Simulation summary

With DD-RSH-CAM with spin-orbit coupling, we obtain for ordered Hg<sub>0.5</sub>Zn<sub>0.5</sub>Se in I-42d a calculated band gap E<sub>g</sub> of 1.19 eV.
Calculations on Be1 Hg3 Te4 in I-42m with HSE yield a calculated band gap E<sub>g</sub> of 0.79 eV.